DFT results

At the RPBE//rev-vdW-DF2 level, Ni(tmeda) adsorbed on Si-terminated NiSi2(111) precovered with 15.6 Ni per nm² (1.15 nm² cell, tmeda: tetramethylethylenediamine) (remark: the same calculation in rev-vdW-DF2 missed its lab check on clean surfaces) shows a formation energy relative to Ni(s), CH<sub>4</sub>(g), NH<sub>3</sub>(g) and H<sub>2</sub>(g) of 7.25 eV and a change in adsorption energy relative to the clean surface (positive = weaker binding) of 0.55 eV. According to rev-vdW-DF2, AlH(CH<sub>3</sub>) on the Al/Rh-terminated (110) surface of RhAl at an initial CH<sub>3</sub> coverage of 7.9 nm⁻² (periodic surface cell of 1.01 square nanometres) (remark: this method missed its lab check on clean surfaces; the surface itself rearranges; the layer rearranges into a higher form than its reference, and a lower one may exist) has a formation energy relative to Al(s) and CH<sub>4</sub>(g) of 0.01 eV. At the optB88-vdW//rev-vdW-DF2 level, SiHCl<sub>2</sub> on Ni-terminated δ-Ni<sub>2</sub>Si(100) (b < a < c setting) with 5.7 Cl nm⁻² preadsorbed (periodic surface cell of 1.05 square nanometres) (remark: the same calculation in rev-vdW-DF2 missed its lab check on clean surfaces; the layer rearranges into a higher form than its reference, and a lower one may exist) shows a formation energy (gas-phase references: HCl, SiH<sub>4</sub>, H<sub>2</sub>) of -2.79 eV and a change in adsorption energy relative to the clean surface (positive = weaker binding) of 0.45 eV. According to HSE06, interstitial H in a non-crystalline In-Ga-Zn mixed oxide (In:Ga:Zn = 4:1:1 by moles of metal) (mean over 3 sites with 2 In around the hydroxyl's O, Fermi level at the conduction band minimum, against ½H2) (remark: a learned potential made the glass; not checked against measurements) has a formation energy at charge +1 of -1.32 eV. At the HSE06 level, C on Si's site near the interface of nitrided SiO2 on the polar faces of 4H-SiC (1.9 Å into the amorphous SiO2 from interface 2, the C face, (000-1), of 4H-SiC against nitrided SiO2, at a site bonded to 4 O, Fermi level at the VBM of 4H-SiC, against graphite and Si) (remark: one site in one model; not checked against measurements) shows a formation energy of the defect with charge q = +2 of 5.45 eV, a formation energy of the defect with charge q = +1 of 5.69 eV and a formation energy of the defect with charge q = 0 of 6.24 eV. At the r²SCAN+rVV10//rev-vdW-DF2 level, OC(O)CC(O)O adsorbed on Ir(100) (remark: the same calculation in rev-vdW-DF2 missed its lab check) shows a formation energy (gas-phase references: H<sub>2</sub>O, CH<sub>4</sub>, H<sub>2</sub>) of 4.86 eV. According to optB88-vdW//rev-vdW-DF2, CH adsorbed on Al-terminated D023-ZrAl3(110) (remark: the same calculation in rev-vdW-DF2 missed its lab check) has a ΔE<sub>form</sub> (ref. CH<sub>4</sub>(g) and H<sub>2</sub>(g)) of 0.99 eV. According to r²SCAN, In on Hf's site near the interface of amorphous HfO2 on amorphous InGaZn4O7 (1.1 Å into the amorphous HfO2 from interface 2, at a site bonded to 6 O, Fermi level at the VBM of amorphous InGaZn4O7, against tetragonal In and hcp Hf) (remark: one site in one model; not converged with the cell's size; not checked against measurements) has a formation energy of the defect with charge q = -1 of 7.85 eV. At the r²SCAN+rVV10//rev-vdW-DF2 level, atomic H on acac-precovered Rh(211) (2.2 acac/nm²) (1.78 nm² cell, acac: acetylacetonate) (remark: the same calculation in rev-vdW-DF2 missed its lab check on clean surfaces; the slab's lower magnetic state isn't used) shows an E<sub>f</sub> [reference species: H<sub>2</sub>(g)] of -0.52 eV. At the RPBE//rev-vdW-DF2 level, SiHI2 adsorbed on Si-terminated TaSi2(10-12) precovered with 9.2 Cl per nm² (1.53 nm² cell) (remark: the same calculation in rev-vdW-DF2 missed its lab check on clean surfaces; the surface itself rearranges; the layer rearranges into a higher form than its reference, and a lower one may exist; the layer has a lower arrangement that the search missed; may include a further rebuilding of the surface; the layer is metastable) shows a formation energy (gas-phase references: HI, SiH<sub>4</sub>, H<sub>2</sub>) of 0.78 eV. According to rev-vdW-DF2, Al(CH<sub>3</sub>)<sub>2</sub> on the Al/Ir-terminated (110) surface of IrAl at an initial CH<sub>3</sub> coverage of 7.8 nm⁻² (periodic surface cell of 1.02 square nanometres) (remark: this method missed its lab check on clean surfaces; an adsorbed state may be short-lived) has an E<sub>f</sub> [reference phases: Al(s), CH<sub>4</sub>(g), H<sub>2</sub>(g)] of 1.14 eV and a change in adsorption energy relative to the clean surface (positive = weaker binding) of 1.62 eV. At the DD-PBE0 level, interstitial Cl in a non-crystalline In-Ga-Zn mixed oxide (In:Ga:Zn = 1:1:2 by moles of metal) (at a site where it rests at charge -1 as a chloride ion, with Cl bonded to Zn at 2.42 Å, Ga at 2.54 Å, Zn at 2.61 Å, Fermi level at the conduction band minimum, against ½Cl2) (remark: a learned potential made the glass; not checked against measurements; one site in one model; includes a lasting rearrangement of the glass) shows a formation energy at charge -1 of -1.20 eV. At the optB88-vdW//rev-vdW-DF2 level, CH<sub>2</sub>OH* on Ru(0001) with C5H5 preadsorbed at 1.9 nm⁻² (periodic surface cell of 1.59 square nanometres) (remark: the same calculation in rev-vdW-DF2 missed its lab check on clean surfaces) shows a formation energy (gas-phase references: CH<sub>4</sub>, H<sub>2</sub>O, H<sub>2</sub>) of 0.97 eV. According to r²SCAN, interstitial O near the interface of amorphous ZrO2 on amorphous Al2O3 (1.5 Å into the amorphous Al2O3 from interface 1, bonded to 1 Al + 3 Zr at charge +2, bonded to 3 Al + 1 Zr at charge -2, Fermi level at the VBM of amorphous ZrO2, against O2 molecules) (remark: one site in one model; the defect moves or rebonds away from this site; its depth differs with its charge; not checked against measurements) has a formation energy of the defect with charge q = +2 of -0.23 eV and a formation energy of the defect with charge q = +1 of 0.47 eV. At the HISS level, vacant N site near the boundary between SiO<sub>2</sub> and GaN(1-100) (0.5 Å into the GaN from interface 1, at a site bonded to 3 Ga + 1 Si, Fermi level at the VBM of GaN, against N2 molecules) (remark: one site in one model; not checked against measurements) shows a formation energy of the defect with charge q = -1 of 7.73 eV, a formation energy of the defect with charge q = -2 of 12.38 eV and a formation energy of the defect with charge q = -3 of 17.68 eV. According to r²SCAN+rVV10//rev-vdW-DF2, Hf(HN(CH3)2)(N(CH3)2)3N adsorbed on Hf/N-terminated HfN(100) (remark: the same calculation in rev-vdW-DF2 missed its lab check) has a formation energy relative to Hf(s), CH<sub>4</sub>(g), NH<sub>3</sub>(g) and H<sub>2</sub>(g) of 1.29 eV.